Simulation summary

At the HSE level, the nitrogen–lithium complex (N_O–Li_i) in monoclinic hafnium oxide (charge -1, spin 1/2, on the O site with 4 Hf at a mean 2.20 Å, about C1 symmetry, nucleus: O with 1 Li at 2.03 Å and 4 Hf at 2.14 to 2.30 Å, 3.93 Å from the atom with the most spin) (remark: this charge is never the stable one) shows an isotropic part of the ¹⁷O hyperfine tensor of -7.14 MHz, a uniaxial hyperfine constant b of the oxygen-17 nucleus (A∥ = a + 2b) of -3.90 MHz, a C_Q(¹⁷O) of 1.05 MHz, a η of 0.50, a spin-up minus spin-down electron count in the atom's Voronoi cell of 0.031 electrons and a N_s↑ − N_s↓ in the atom's PAW sphere of 0.001 electrons.